Computed values

Compound	Space group	System	Theory	Remark	Result
non-crystalline In-Zn oxide of metal composition In:Zn = 2:1	-	O atom (bonded to 2 In and 1 Zn; 2.95 Å from the defect) at interstitial H (charge -1; as H on metal; nearest metals In at 1.8 Å, In at 1.9 Å, Zn at 2.6 Å, In at 3.2 Å and Zn at 3.5 Å)	DFT (r2SCAN)	not checked against measurements; a learned potential made the glass; usually not the lowest form at this charge; without the cell's charged background, about 0.2 eV higher per unit of positive charge; with the core hole its sign may differ	O 1s BE shift (initial state only) vs. mean O BE of the defect-free film -0.20 eV; O 1s BE shift (initial state only, same atom, defective minus pristine) -0.08 eV
diamond (carbon)	-	Cd on a lattice site (Cd_C), charge +1, spin 3/2, about Td symmetry, nucleus: Cd with 12 C at 1.92 to 2.58 Å, part of the defect, 1.92 Å from the atom with the most spin	PBEsol on HSE06 geometries	the isotropic part lacks core polarization	isotropic hyperfine parameter a(¹¹¹Cd) 199 MHz; anisotropic ¹¹¹Cd hyperfine coupling constant b (A∥ = a + 2b) 0.00 MHz
niobium carbide	Fm-3m, cubic	Rh diffusion by exchange with a vacancy, C-site species + V_C pair, chemical-potential range cut off by elemental precipitation or spontaneous vacancies, stability against other compounds not imposed	DFT (r2SCAN)	this method missed its lab check; diffusion in real samples may be far faster	Nb-rich activation energy for diffusion via equilibrium vacancies 2.79 eV; C-rich activation energy for diffusion via equilibrium vacancies 2.85 eV
ClF3 on unpassivated hexagonal La2O3(0001)	-	coverage 0.83 per nm², reacted: split into FCl (on La) and 2 × F (on La), 2 Cl-F bonds opened	RPBE-D3//r2SCAN+rVV10	not checked against measurements; other products may be lower	E_ads for reactive adsorption from the gas phase (negative if exothermic) -3.71 eV
amine-functionalized monoclinic HfO2(001) bearing 3.8 bridging NH2 and 3.8 bridging OH groups per square nanometer	-	O atom (in CO2; bonded to C, and to 2 Hf of the surface) of reacted CO2 (turned into CH2NO2 (with NH2 from the slab, on Hf)), θ = 0.95 nm⁻²	HSE06 ΔSCF on r2SCAN+rVV10 geometries	its lab check passed, but had no case like this; the surface is metastable, as it has a lower form; other products may be lower	O 1s BE (vs. E_vac of the adsorbate-free surface, one-point calibration to experiment) 536.85 eV; O 1s relative binding energy (substrate line set to zero) 2.16 eV
nickel germanide	Pnma, orthorhombic	MnP-type phase, cell edges b < a < c, stretched along [010] with zero transverse and shear stresses	DFT (r2SCAN)	-	length of the most stretched Ni–Ni bond at 0% tensile strain 2.817 Å; length of the most stretched Ni–Ni bond at 1% tensile strain 2.827 Å; length of the most stretched Ni–Ni bond at 2.5% tensile strain 2.844 Å; length of the most stretched Ni–Ni bond at 5% tensile strain 2.875 Å; length of the most stretched Ni–Ni bond at 7.5% tensile strain 2.908 Å; length of the most stretched Ni–Ni bond at 8.8% tensile strain 2.928 Å
clean p(2×2)-reconstructed Si0.5Ge0.5(100) surface with asymmetric dimers	-	Hf atom (bonded to 3 N and 5 C, and to Ge of the surface) of intact adsorbed HfCp(NMe2)3, θ = 0.82 nm⁻²	r2SCAN on r2SCAN+rVV10 geometries	one random arrangement of the alloy; partly dissociated, with a bond stretched by over 18%; at best metastable, as a reacted form is lower	net Bader charge of the hafnium atom in the ground state 2.23 e; net Bader charge of the core-ionized hafnium atom, core-hole charge included 2.08 e; Bader electrons gained by the adsorbate upon core-hole creation (overestimates the charge transfer) 0.37
Te in place of Cu at a Σ5 symmetric tilt grain boundary in FCC Cu (boundary plane (210), tilt axis [001])	-	boundary decorated with one Te atom per 0.14 nm², elongated along its normal at 0 K with the cross-section held fixed, bicrystal cell of 30 sites, smallest width 3.6 Å, interboundary distance 12 Å, strain computed from the undecorated bicrystal's length	DFT (r2SCAN)	not fully relaxed	largest inscribed sphere radius at 27% strain, with atoms treated as points 3.0 Å; largest shear offset between neighbouring atoms at 27% strain 4.3 Å
Cu/Au(111) (single adatom, 3% biaxial tensile strain)	-	-	transition-state theory on PBEsol with r2SCAN+rVV10's prefactor	not checked against measurements	hopping rate per path in the easiest direction at 25 °C 2.7e+10 s⁻¹; hopping rate per path in the easiest direction at 100 °C 6.9e+10 s⁻¹
bare Nb(110) substrate	-	ordered monolayer of the phosphonic acid C18H39O3P (R-PO(OH)2 → RPO3H* + ½ H2, R = octadecyl), Γ = 4.34 molecules nm⁻², 1/cell	BEEF-vdW on rev-vdW-DF2 geometries	this kind of calculation missed its lab check; such changes were mostly too negative	ΔWF upon coating -2.21 eV
the reaction CH2N* → HCN* + H* on Pt(111)	-	-	harmonic transition-state theory on RPBE//rev-vdW-DF2	-	base-10 logarithm of the forward reaction rate constant in s⁻¹ at 200 °C 3.0; base-10 logarithm of the forward reaction rate constant in s⁻¹ at 300 °C 4.8; base-10 logarithm of the forward reaction rate constant in s⁻¹ at 400 °C 6.1; log10 of the reverse rate constant in s⁻¹ at 300 °C, per site at unit coverages 2.7
indium phosphide	-	complex formed by a P antisite on the In site and a substitutional Mg impurity at the In site (P_In–Mg_In), charge +1, atom: In with 4 P at 2.54 to 2.67 Å, 4.1 Å from the defect	HSE06 ΔSCF on r2SCAN geometries	such values missed their lab check, which had only other elements; one k-point can split like atoms by about 0.3 eV	In 3d binding energy shift with respect to the pristine bulk 0.42 eV
HZO	Pc, monoclinic	substitutional W impurity at the Hf site (W_Hf), polar orthorhombic phase, Hf and Zr in alternate (001) planes, charge 0, spin 1, about C1 symmetry, nucleus: Zr with 7 O at 2.04 to 2.26 Å, 3.44 Å from the atom with the most spin	hybrid DFT (HSE06)	not checked against measurements	⁹¹Zr quadrupole coupling constant CQ 20.0 MHz; η 0.72
β-ZrF4(100) slab	-	reaction Zr(tfac)3* + F* → Zr vacancy + ZrF(tfac)3(g) (tfac = trifluoroacetylacetonate) at a top Zr atom (originally bonded to 6 F), 1.54 nm² slab cell	ωB97M-V//r2SCAN+rVV10	not checked against measurements; a state may be metastable; crowded by its periodic images	desorption energy of the volatile etch product 4.15 eV
intermediate in the gas-phase exchange of ligands between Sc(CH3)2Cl and Al(CH3)3 to give Sc(CH3)3 and Al(CH3)2Cl	-	singlet state, old and new bonds both present	PW6B95-D3(BJ)//ωB97X-D3(BJ)	not checked against measurements	H(298 K) − ΣH(free reactants, 298 K) -141.7 kJ/mol
O-precovered Ir(111) (5.0 O per nm²) with adsorbed Ir(PF3)4	-	slab cell with a surface area of 1.61 nm²	rev-vdW-DF2	this method missed its lab check on clean surfaces; a pose with a barely broken bond is lower; an adsorbed state may be short-lived	E_form using solid Ir and HF, PH3 and H2 gases as references -7.75 eV; change in E_ads with respect to the pristine surface (positive = less strongly bound) 1.10 eV
*HCHO → *CH2 + *O on Mo(110) predosed with fluorine to 10.7 atoms nm⁻²	-	slab cell with a surface area of 1.12 nm²	harmonic transition-state theory on optB88-vdW//rev-vdW-DF2	the same calculation in rev-vdW-DF2 missed its lab check on clean surfaces' barriers; the layer has a lower arrangement that the search missed; the layer rearranges into a higher form than its reference, and a lower one may exist; any barrier to entering the layer is left out	log10 of the reactive sticking probability at 300 °C, assuming no blocking by the layer 0.0
reaction SiH2I2* → SiHI2* + H* on Si-terminated PtSi(011) (axes b < a < c) precovered with 3.8 CH2CHCH2 per nm²	-	slab cell with a surface area of 1.58 nm²	RPBE//rev-vdW-DF2	the barrier may be too high, as the path starts above the reactants' lowest state; the layer rearranges into a higher form than its reference, and a lower one may exist; the reactant is unbound in this method, so this means little	reaction barrier measured from the adsorbed reactant 1.22 eV
triniobium aluminide	Pm-3n, cubic	freestanding 0.64-nm-thick (111)-oriented thin film, 9 atomic layers, symmetric Al termination	PBEsol on rescaled r2SCAN geometries	this method missed its lab check on elements' work functions	work function Φ 3.99 eV
the gas-phase dissociation TePh2 → TePh + Ph	-	-	r2SCAN-D4//ωB97X-D3(BJ)	not checked against measurements	ΔE_diss(0 K) 2.46 eV
β-Si3N4(0001) with 6.0 NH2/nm² and 6.0 NH/nm²	-	band of the bend of SiH bonded to two Cl and N (mixed with the symmetric Si-N stretch of NH bonded to two Si; skeletal bend at SiH bonded to two Cl and N; the lower in wavenumber of 2 such; one mode per cell) at the reacting site after the step N-H* + SiHCl3 → N-SiHCl2* + HCl, 1.5 nm² per periodic cell	DFT (PBEsol)	not checked against measurements; the product may have lower forms	infrared band strength per cell for out-of-plane polarisation 7.4 km/mol
non-crystalline In–Ga–Zn oxide with [In]:[Ga]:[Zn] = 2:3:1	-	O atom (bonded to 1 In and 3 Ga; to 1 In and 2 Ga without the defect; 3.58 Å from the defect) at an O vacancy holding one H (charge -1; as H on metal; the missing O was bonded to 1 In and 2 Ga; nearest metals In at 1.8 Å, Ga at 1.8 Å, Ga at 2.4 Å, Zn at 2.8 Å and In at 2.9 Å)	DFT (r2SCAN)	such values missed their lab check; a learned potential made the glass; metals trap two of the electrons, and in HSE06 such forms are almost never as stable as charge +1	¹⁷O C_Q -2.71 MHz; quadrupole asymmetry parameter η 0.28
gallium nitride	-	complex formed by a substitutional Ge impurity at the Ga site and a substitutional Cd impurity at the Ga site (Ge_Ga–Cd_Ga), charge +1, spin 1/2, about C1 symmetry, nucleus: N with 3 Ga at 1.90 to 1.93 Å and 1 Cd at 2.13 Å, 3.54 Å from the atom with the most spin	hybrid DFT (HSE06)	-	integrated p spin density inside the atomic PAW sphere 0.051 electrons
the gas-phase oxidative addition Ru(cod)(CO)2 + H2O → RuH(cod)(OH)(CO)2	-	cod: 1,5-cyclooctadiene	transition-state theory with Eckart tunneling on PBE0-D3(BJ)//ωB97X-D3(BJ)	the same calculation in ωB97M-V missed its lab check on rates; may be far slower at low pressure	log10 k at 100 °C (high-pressure limit, k in cm³ molecule⁻¹ s⁻¹) -25.7; log10 k at 200 °C (high-pressure limit, k in cm³ molecule⁻¹ s⁻¹) -23.4; log10 k at 300 °C (high-pressure limit, k in cm³ molecule⁻¹ s⁻¹) -21.7; log10 k at 400 °C (high-pressure limit, k in cm³ molecule⁻¹ s⁻¹) -20.6
amorphous In-Ga-Zn oxide (In:Ga:Zn = 4:2:3)	-	metal with a share of the trapped electrons at interstitial H (charge -1; with two electrons trapped on metals)	DFT (r2SCAN)	such values missed their lab check, which had only other elements; a learned potential made the glass; most sites may ionize in a larger cell; some sites include a lasting rearrangement of the glass; most sites are probably less stable than at charge +1	¹¹⁵In C_Q magnitude (mean of 30 In sites) 261 MHz; smallest absolute ¹¹⁵In quadrupole coupling constant C_Q among 30 sites where the atom is In 74 MHz; highest absolute value of C_Q(¹¹⁵In) across 30 sites occupied by indium 418 MHz; variability (1 SD) in the magnitude of the ¹¹⁵In QCC (C_Q) across 30 In-occupied sites 94 MHz; mean magnitude of the ¹¹⁵In quadrupolar coupling constant C_Q over the 9 sites coordinated by 3 O 324 MHz; mean magnitude of the ¹¹⁵In quadrupolar coupling constant C_Q over the 16 sites coordinated by 4 O 266 MHz
reaction Ni(tmeda)Cl2(g) + 1/2 N2H4(g) → Ni(s) + tmeda(g) + 1/2 N2(g) + 2 HCl(g)	-	tmeda: tetramethylethylenediamine	RPBE//rev-vdW-DF2	this method missed its lab check, putting depositions too far uphill	electronic energy of reaction 0.12 eV; reaction free energy at 200 °C with each gas at 1 bar -1.71 eV; reaction free energy at 300 °C with each gas at 1 bar -2.02 eV; reaction free energy at 400 °C with each gas at 1 bar -2.33 eV
Ge_2O≡Ge• dangling bond with added OH, near the Al2O3/Ge(001) interface	-	bottom interface Ge(001)/Al2O3, no. 2, 0.2 Å on the Ge side	HISS	one site in one model; the site was built around H, so may be tight; a lower structure may be missing; the passivant also bonds to other atoms; not checked against measurements	reaction energy for passivation exchanging atoms with gas-phase O2 and H2, Fermi level at mid-gap of Ge, exothermic negative -3.24 eV; E(products) − E(reactants) for passivation by H2O yielding 1/2 H2, with εF at germanium midgap -0.48 eV
an O vacancy with added H near the interface of SiO2 on the polar faces of 4H-SiC	-	3.1 Å into the amorphous SiO2 from interface 1, the Si face, (0001), of 4H-SiC against SiO2	HISS	one site in one model; one charge is only metastable; the passivant doesn't stay bonded at the defect; the same calculation in HSE06 missed its lab check	Fermi level above the 4H-SiC VBM at which charge states +2 and +1 have equal formation energy -0.80 eV
Ti5Si3	P63/mcm	Cl migration by the interstitial mechanism, in the slowest direction, within the (001) plane	PBEsol + harmonic transition-state theory on rescaled r2SCAN geometries and vibrations	not checked against measurements; one saddle of the network is mostly a move of host atoms, with an assumed prefactor	log₁₀ D (D in m²/s) at 100 °C -91.8; log₁₀ D (D in m²/s) at 400 °C -53.1; log₁₀ D (D in m²/s) at 800 °C -35.2; activation energy for diffusion from the Arrhenius slope at 400 °C 6.43 eV; log₁₀[D₀/(m² s⁻¹)] at 400 °C -5.0
4H-silicon carbide	-	complex formed by a substitutional Be impurity at the Si site and a substitutional Be impurity at the Si site (Be_Si–Be_Si), 4H, charge state -1, S = 1/2, hh configuration on the Si sublattice, approx. C1 symmetry	hybrid DFT (HSE06)	-	total spin-up minus spin-down population of the Be atoms 0.07 electrons; total spin-up minus spin-down population of the C atoms 0.89 electrons; total spin-up minus spin-down population of the Si atoms 0.04 electrons
vacancy-compensated Sr-doped Pca2₁ Hf0.5Zr0.5O2, Sr on 3.12% of cation sites and vacancies on 1.56% of O sites	-	ε = +3% (biaxial), (111) film, Zr16Hf15SrO63 SQS supercell, uniform P reversal, oxygen moving across the cation planes via a Pbcm structure	DFT (PBEsol)	not checked against measurements	ΔEsw (switching barrier) 158.2 meV per formula unit; energy difference between the reversed and initial states at fixed dopant positions -2.4 meV per formula unit; c-axis spontaneous polarization, half the polarization change on switching 73.0 μC cm⁻²
gallium diffusion in the Ru lattice	-	-	DFT (r2SCAN)	this method missed its lab check	activation energy of diffusion, Ea, with any defect formation energy included 4.66 eV